1. orthorhombic RbAlS2 (110) surface (space group No. 40), 10.5-Å-thick slab: GGA-PBEsol ionization energy 5.46 eV